bilayer of PtSSe (S-Pt-Se from the bottom) on PtSSe (Se-Pt-S from the bottom) in AcB BcA stacking, sites lettered from the bottom, anions in capitals; r²SCAN+rVV10 (remark: not checked against measurements); energy relative to AcB CaB stacking: 114.63 meV per unit cell; interlayer gap Δz between the interfacial atomic planes: 3.719 angstrom